Calculations on an O atom (bonded to 1 In, 1 Ga and 2 Zn; 3.29 Å from the defect) at interstitial H (charge +1; as a hydroxyl; nearest metals Zn at 2.3 Å, Zn at 2.4 Å, Ga at 2.5 Å, Ga at 2.8 Å and In at 3.2 Å) in amorphous InGaZnO4 (cooled at 270 K/ps) with r2SCAN (remark: such values missed their lab check; a learned potential made the glass) yield a ¹⁷O C_Q of -3.81 MHz and a η (EFG) of 0.72.